We ran r2SCAN on YNi3AlB (space group P6/mmm) and found that its R(450 nm) is 36 %, its R(550 nm) is 44 %, its R(633 nm) is 48 % and its R(650 nm) is 50 %.